DFT results

1. AlSb (F-43m) with C on 3.12% of the Sb sites (5.4×10²⁰ cm⁻³), periodic array of neutral dopants, at the undoped r2SCAN+rVV10 lattice, no spin-orbit coupling: DFT (r2SCAN) (remark: not checked against measurements) ΔEV on doping (host-core aligned) 0.052 eV, valence-band-edge spectral weight after doping 95 %, carbon character of the valence band edge 0.9 %, ΔEC on doping (host-core aligned) -0.003 eV, Bloch spectral weight of the CB edge 63 %, fraction of the conduction band edge state on carbon 4.7 %
2. Ti-substituted Si3Ge (P-4m2, 2.08% of Si atoms replaced, dopant density 7.5×10²⁰ cm⁻³), ordered alloy, periodic array of neutral dopants, site beside 2 Si and 2 Ge, at the undoped r2SCAN lattice, no spin-orbit coupling: DFT (r2SCAN) (remark: not checked against measurements) ΔEV on doping (host-core aligned) -0.121 eV, valence-band-edge spectral weight after doping 88 %, titanium character of the valence band edge 14 %, ΔEC on doping (host-core aligned) 0.070 eV, Bloch spectral weight of the CB edge 87 %, fraction of the conduction band edge state on titanium 1.3 %
3. wurtzite CdSe (P63mc) with Al on 2.78% of the Cd sites (4.9×10²⁰ cm⁻³), periodic array of neutral dopants, at the undoped r2SCAN+rVV10 lattice, no spin-orbit coupling: LAK on r2SCAN geometries (remark: not checked against measurements) ΔEV on doping (host-core aligned) -0.037 eV, valence-band-edge spectral weight after doping 92 %, aluminum character of the valence band edge 0.1 %, ΔEC on doping (host-core aligned) -0.061 eV, Bloch spectral weight of the CB edge 99 %, fraction of the conduction band edge state on aluminum 1.5 %
4. heavily doped InGaZnO4 (R3m) in which 3.1×10²¹ thallium atoms per cm³ replace 25% of the zinc atoms, gallium and zinc occupying different crystal layers, neutral dopant superlattice, r2SCAN cell parameters of the undoped host, SOC excluded: DFT (r2SCAN) (remark: not checked against measurements; its carriers are neither clearly free nor bound) ΔEV on doping (host-core aligned) -0.272 eV, valence-band-edge spectral weight after doping 86 %, thallium character of the valence band edge 2.1 %, ΔEC on doping (host-core aligned) -0.596 eV, Bloch spectral weight of the CB edge 85 %, fraction of the conduction band edge state on thallium 17 %
5. InGaZnO4 (R3m) with Lu on 11.1% of the Zn sites (1.4×10²¹ cm⁻³), crystal with Ga and Zn in separate layers, periodic array of neutral dopants, at the undoped r2SCAN lattice, no spin-orbit coupling: LAK on r2SCAN geometries (remark: not checked against measurements) ΔEV on doping (host-core aligned) -0.175 eV, valence-band-edge spectral weight after doping 80 %, lutetium character of the valence band edge 0.7 %, ΔEC on doping (host-core aligned) 0.005 eV, Bloch spectral weight of the CB edge 99 %, fraction of the conduction band edge state on lutetium 1.5 %
6. γ-InSe (R3m) with Zn on 2% of the In sites (3.4×10²⁰ cm⁻³), bulk layered crystal, periodic array of neutral dopants, site beside 3 Se and 1 In (in its layer's lower half, along z), at the undoped r2SCAN+rVV10 lattice, site symmetry 3m, no spin-orbit coupling: r2SCAN on r2SCAN+rVV10 geometries (remark: not checked against measurements; another form is close in energy, and other methods may prefer it) ΔEV on doping (host-core aligned) 0.069 eV, valence-band-edge spectral weight after doping 95 %, zinc character of the valence band edge 1.4 %, ΔEC on doping (host-core aligned) 0.033 eV, Bloch spectral weight of the CB edge 99 %, fraction of the conduction band edge state on zinc 0.4 %
7. F-43m AlP containing 3.8×10²⁰ cm⁻³ of Te_P defects (1.56% of P sites), neutral dopants arranged periodically, fixed undoped r2SCAN cell, without spin-orbit interaction: LAK on r2SCAN geometries (remark: not checked against measurements) ΔEV on doping (host-core aligned) -0.019 eV, valence-band-edge spectral weight after doping 99 %, tellurium character of the valence band edge 1.4 %, ΔEC on doping (host-core aligned) -0.035 eV, Bloch spectral weight of the CB edge 99 %, fraction of the conduction band edge state on tellurium 1.5 %
8. P-substituted γ-InSe (R3m, 6.25% P on the Se site, 1.1×10²¹ cm⁻³), layered bulk, q = 0 dopants in a periodic supercell, site adjacent to 3 In on the −z side of its layer, cell fixed at the host r2SCAN+rVV10 lattice, dopant site 3m, spin-orbit coupling not included: r2SCAN on r2SCAN+rVV10 geometries (remark: not checked against measurements; another form is close in energy, and other methods may prefer it) ΔEV on doping (host-core aligned) 0.217 eV, valence-band-edge spectral weight after doping 93 %, phosphorus character of the valence band edge 9.5 %, ΔEC on doping (host-core aligned) 0.099 eV, Bloch spectral weight of the CB edge 96 %, fraction of the conduction band edge state on phosphorus 1.5 %
9. BAs (F-43m) with Mg on 1.56% of the B sites (5.7×10²⁰ cm⁻³), periodic array of neutral dopants, at the undoped r2SCAN lattice, no spin-orbit coupling: LAK on r2SCAN geometries (remark: not checked against measurements) ΔEV on doping (host-core aligned) 0.199 eV, valence-band-edge spectral weight after doping 76 %, magnesium character of the valence band edge 1.9 %, ΔEC on doping (host-core aligned) 0.035 eV, Bloch spectral weight of the CB edge 97 %, fraction of the conduction band edge state on magnesium 0.3 %
10. As-substituted Si3Ge (P-4m2, 1.04% of Si atoms replaced, dopant density 3.8×10²⁰ cm⁻³), ordered alloy, charge-neutral dopants repeated periodically, Si_2Ge_2-coordinated site, cell at the pristine-host r2SCAN lattice, site symmetry mm2 (C2v), spin-orbit omitted: TASK on r2SCAN geometries (remark: not checked against measurements; another form is close in energy, and other methods may prefer it) ΔEV on doping (host-core aligned) -0.027 eV, valence-band-edge spectral weight after doping 99 %, arsenic character of the valence band edge 0.7 %, ΔEC on doping (host-core aligned) -0.043 eV, Bloch spectral weight of the CB edge 99 %, fraction of the conduction band edge state on arsenic 1.2 %
11. 2H-MoTe2 (P63/mmc) with I on 6.25% of the Te sites (1.6×10²¹ cm⁻³), bulk layered crystal, periodic array of neutral dopants, at the undoped r2SCAN+rVV10 lattice, site symmetry 3m, no spin-orbit coupling: HSE06 on r2SCAN+rVV10 geometries (remark: not checked against measurements; another form is close in energy, and other methods may prefer it; its carriers are neither clearly free nor bound) ΔEV on doping (host-core aligned) -0.083 eV, valence-band-edge spectral weight after doping 93 %, iodine character of the valence band edge 0.4 %
12. F-43m SiGe containing 3.7×10²⁰ cm⁻³ of Be_Ge defects (1.56% of Ge sites), ordered alloy phase, periodic dopants in the neutral charge state, undoped r2SCAN lattice vectors, spin-orbit effects omitted: LAK on r2SCAN geometries (remark: not checked against measurements) ΔEV on doping (host-core aligned) 0.121 eV, valence-band-edge spectral weight after doping 92 %, beryllium character of the valence band edge 2.8 %, ΔEC on doping (host-core aligned) 0.047 eV, Bloch spectral weight of the CB edge 99 %, fraction of the conduction band edge state on beryllium 0.1 %
13. F-43m ZnSe containing 6.9×10²⁰ cm⁻³ of Na_Zn defects (3.12% of Zn sites), neutral dopants arranged periodically, fixed undoped r2SCAN cell, without spin-orbit interaction: LAK on r2SCAN geometries (remark: not checked against measurements) ΔEV on doping (host-core aligned) 0.076 eV, valence-band-edge spectral weight after doping 93 %, sodium character of the valence band edge 0.1 %, ΔEC on doping (host-core aligned) 0.099 eV, Bloch spectral weight of the CB edge 96 %, fraction of the conduction band edge state on sodium 0.1 %
14. InGaZnO4 (R3m) with Ta on 4% of the Ga sites (4.9×10²⁰ cm⁻³), crystal with Ga and Zn in separate layers, periodic array of neutral dopants, at the undoped r2SCAN lattice, no spin-orbit coupling: LAK on r2SCAN geometries (remark: not checked against measurements) ΔEV on doping (host-core aligned) -0.010 eV, valence-band-edge spectral weight after doping 91 %, tantalum character of the valence band edge 0.0 %, ΔEC on doping (host-core aligned) -0.010 eV, Bloch spectral weight of the CB edge 99 %, fraction of the conduction band edge state on tantalum 0.5 %
15. hexagonal 2H-MoS2 (P63/mmc) with S sites 1% occupied by Sb (3.7×10²⁰ dopants/cm³), layered bulk, neutral dopants in a periodic supercell, undoped r2SCAN+rVV10 lattice parameters, without SOC: TASK on r2SCAN+rVV10 geometries (remark: not checked against measurements) ΔEV on doping (host-core aligned) 0.046 eV, valence-band-edge spectral weight after doping 97 %, antimony character of the valence band edge 1.5 %, ΔEC on doping (host-core aligned) 0.000 eV, Bloch spectral weight of the CB edge 97 %, fraction of the conduction band edge state on antimony 0.3 %
16. Ge-doped GaP (F-43m, 6.25% of P sites substituted, 1.5×10²¹ cm⁻³), neutral dopants arranged periodically, fixed undoped r2SCAN cell, without spin-orbit interaction: DFT (r2SCAN) (remark: not checked against measurements) ΔEV on doping (host-core aligned) 0.313 eV, valence-band-edge spectral weight after doping 85 %, germanium character of the valence band edge 12 %, ΔEC on doping (host-core aligned) 0.092 eV, Bloch spectral weight of the CB edge 98 %, fraction of the conduction band edge state on germanium 1.4 %
17. F-43m ZnTe containing 2.8×10²⁰ cm⁻³ of Sb_Te defects (1.56% of Te sites), neutral dopant repeated periodically, cell clamped at the dopant-free r2SCAN+rVV10 lattice, SO coupling ignored: DFT (r2SCAN) (remark: not checked against measurements) ΔEV on doping (host-core aligned) 0.111 eV, valence-band-edge spectral weight after doping 80 %, antimony character of the valence band edge 11 %, ΔEC on doping (host-core aligned) 0.029 eV, Bloch spectral weight of the CB edge 99 %, fraction of the conduction band edge state on antimony 0.5 %
18. diamond-structure Si (Fd-3m) in which N replaces 0.463% of the atoms (N_N = 2.3×10²⁰ cm⁻³), neutral dopants in a periodic supercell, lattice constants fixed at the undoped r2SCAN values, 3m site symmetry, without SOC: LAK on r2SCAN geometries (remark: not checked against measurements; another form is close in energy, and other methods may prefer it) ΔEV on doping (host-core aligned) -0.001 eV, valence-band-edge spectral weight after doping 88 %, nitrogen character of the valence band edge 0.7 %, valence band edge spin splitting (minority minus majority) -0.014 eV, ΔEC on doping (host-core aligned) 0.000 eV, Bloch spectral weight of the CB edge 84 %
19. hexagonal 2H-MoTe2 (P63/mmc) with Te sites 2.08% occupied by O (5.4×10²⁰ dopants/cm³), layered bulk, neutral dopants in a periodic supercell, undoped r2SCAN+rVV10 lattice parameters, without SOC: r2SCAN on r2SCAN+rVV10 geometries (remark: not checked against measurements) ΔEV on doping (host-core aligned) 0.064 eV, valence-band-edge spectral weight after doping 91 %, oxygen character of the valence band edge 1.7 %, ΔEC on doping (host-core aligned) 0.014 eV, Bloch spectral weight of the CB edge 56 %, fraction of the conduction band edge state on oxygen 0.1 %
20. hexagonal 2H-WS2 (P63/mmc) with S sites 1% occupied by N (3.7×10²⁰ dopants/cm³), layered bulk, neutral dopants in a periodic supercell, undoped r2SCAN+rVV10 lattice parameters, without SOC: TASK on r2SCAN+rVV10 geometries (remark: not checked against measurements) ΔEV on doping (host-core aligned) 0.111 eV, valence-band-edge spectral weight after doping 86 %, nitrogen character of the valence band edge 3.8 %, ΔEC on doping (host-core aligned) 0.028 eV, Bloch spectral weight of the CB edge 97 %, fraction of the conduction band edge state on nitrogen 0.1 %
21. 2H-MoTe2 (P63/mmc) with I on 1% of the Te sites (2.6×10²⁰ cm⁻³), bulk layered crystal, periodic array of neutral dopants, at the undoped r2SCAN+rVV10 lattice, no spin-orbit coupling: TASK on r2SCAN+rVV10 geometries (remark: not checked against measurements) ΔEV on doping (host-core aligned) -0.010 eV, valence-band-edge spectral weight after doping 99 %, iodine character of the valence band edge 0.1 %, valence band edge spin splitting (minority minus majority) 0.011 eV, ΔEC on doping (host-core aligned) -0.027 eV, Bloch spectral weight of the CB edge 93 %
22. selenium-doped 4H-SiC (P6_3mc) containing 1.3×10²¹ cm⁻³ of substitutional Se_C (2.78% of that sublattice), supercell with periodic neutral dopants, hexagonal site, 4 nearest-neighbour Si, lattice vectors of the undoped host (r2SCAN), site symmetry m, scalar-relativistic (no SOC): TASK on r2SCAN geometries (remark: not checked against measurements; another form is close in energy, and other methods may prefer it) ΔEV on doping (host-core aligned) -0.002 eV, valence-band-edge spectral weight after doping 92 %, selenium character of the valence band edge 6.9 %
23. cubic ZnS (F-43m) with Al/(Al+Zn) = 1.56% (4.0×10²⁰ cm⁻³), neutral dopants arranged periodically, fixed undoped r2SCAN cell, without spin-orbit interaction: TASK on r2SCAN geometries (remark: not checked against measurements) ΔEV on doping (host-core aligned) -0.025 eV, valence-band-edge spectral weight after doping 96 %, aluminum character of the valence band edge 0.0 %, ΔEC on doping (host-core aligned) -0.055 eV, Bloch spectral weight of the CB edge 99 %, fraction of the conduction band edge state on aluminum 0.7 %
24. Se-doped In2O3 (Ia-3, 9.5×10²⁰ cm⁻³, 3.12% of In sites substituted), neutral dopant in a periodic supercell, site coordinated by 6 O, undoped r2SCAN lattice parameters, site symmetry 1, without SOC: TASK on r2SCAN geometries (remark: not checked against measurements; another form is close in energy, and other methods may prefer it) ΔEV on doping (host-core aligned) -0.017 eV, valence-band-edge spectral weight after doping 85 %, selenium character of the valence band edge 0.1 %, ΔEC on doping (host-core aligned) 0.076 eV, Bloch spectral weight of the CB edge 87 %, fraction of the conduction band edge state on selenium 2.3 %
25. Mg-substituted 4H-SiC (P63mc, dopant concentration 7.6×10²⁰ cm⁻³, 1.56% of Si positions), periodic neutral impurity centers of 3m symmetry, pseudo-cubic site with a first shell of 4 C, pristine r2SCAN lattice vectors, non-SOC calculation: HSE06 on r2SCAN geometries (remark: not checked against measurements; another form is close in energy, and other methods may prefer it) ΔEV on doping (host-core aligned) -0.030 eV, valence-band-edge spectral weight after doping 82 %, magnesium character of the valence band edge 0.5 %, valence band edge spin splitting (minority minus majority) -0.101 eV, ΔEC on doping (host-core aligned) 0.034 eV, Bloch spectral weight of the CB edge 99 %
26. anatase TiO2 (I41/amd) with Hf on 6.25% of the Ti sites (1.8×10²¹ cm⁻³), periodic array of neutral dopants, at the undoped r2SCAN lattice, no spin-orbit coupling: TASK on r2SCAN geometries (remark: not checked against measurements) ΔEV on doping (host-core aligned) -0.016 eV, valence-band-edge spectral weight after doping 99 %, hafnium character of the valence band edge 0.4 %, ΔEC on doping (host-core aligned) 0.043 eV, Bloch spectral weight of the CB edge 92 %, fraction of the conduction band edge state on hafnium 0.5 %
27. hexagonal 2H-WS2 (P63/mmc) with S sites 1% occupied by Sb (3.7×10²⁰ dopants/cm³), layered bulk, neutral dopants in a periodic supercell, undoped r2SCAN+rVV10 lattice parameters, without SOC: LAK on r2SCAN+rVV10 geometries (remark: not checked against measurements) ΔEV on doping (host-core aligned) 0.050 eV, valence-band-edge spectral weight after doping 97 %, antimony character of the valence band edge 1.8 %, ΔEC on doping (host-core aligned) 0.006 eV, Bloch spectral weight of the CB edge 98 %, fraction of the conduction band edge state on antimony 0.4 %
28. MgZnO2 (Pmc2₁) containing 6.6×10²⁰ cm⁻³ Sb dopants on Mg sites (Sb occupancy of 3.12% of the Mg sites), ordered alloy phase, periodic dopants in the neutral charge state, undoped r2SCAN lattice vectors, spin-orbit effects omitted: LAK on r2SCAN geometries (remark: not checked against measurements) ΔEV on doping (host-core aligned) 0.001 eV, valence-band-edge spectral weight after doping 91 %, antimony character of the valence band edge 0.0 %, ΔEC on doping (host-core aligned) 0.150 eV, Bloch spectral weight of the CB edge 89 %, fraction of the conduction band edge state on antimony 4.9 %
29. As-doped In2O3 (Ia-3, 9.5×10²⁰ cm⁻³, 3.12% of In sites substituted), neutral dopant in a periodic supercell, site coordinated by 6 O, undoped r2SCAN lattice parameters, site symmetry 1, without SOC: HSE06 on r2SCAN geometries (remark: not checked against measurements; another form is close in energy, and other methods may prefer it) ΔEV on doping (host-core aligned) -0.002 eV, valence-band-edge spectral weight after doping 91 %, arsenic character of the valence band edge 0.1 %
30. BP (F-43m) with Te on 3.12% of the P sites (1.3×10²¹ cm⁻³), periodic array of neutral dopants, at the undoped r2SCAN lattice, no spin-orbit coupling: LAK on r2SCAN geometries (remark: not checked against measurements) ΔEV on doping (host-core aligned) -0.042 eV, valence-band-edge spectral weight after doping 99 %, tellurium character of the valence band edge 2.4 %, ΔEC on doping (host-core aligned) -0.105 eV, Bloch spectral weight of the CB edge 99 %, fraction of the conduction band edge state on tellurium 5.9 %
31. Te-doped BAs (F-43m, 6.25% of As sites substituted, 2.3×10²¹ cm⁻³), neutral dopants arranged periodically, fixed undoped r2SCAN cell, without spin-orbit interaction: TASK on r2SCAN geometries (remark: not checked against measurements) ΔEV on doping (host-core aligned) -0.101 eV, valence-band-edge spectral weight after doping 99 %, tellurium character of the valence band edge 4.5 %, ΔEC on doping (host-core aligned) -0.190 eV, Bloch spectral weight of the CB edge 99 %, fraction of the conduction band edge state on tellurium 9.3 %
32. ZnTe (F-43m) with Cu on 3.12% of the Zn sites (5.6×10²⁰ cm⁻³), periodic array of neutral dopants, at the undoped r2SCAN+rVV10 lattice, no spin-orbit coupling: TASK on r2SCAN geometries (remark: not checked against measurements) ΔEV on doping (host-core aligned) 0.152 eV, valence-band-edge spectral weight after doping 82 %, copper character of the valence band edge 14 %, valence band edge spin splitting (minority minus majority) 0.048 eV, ΔEC on doping (host-core aligned) 0.021 eV, Bloch spectral weight of the CB edge 98 %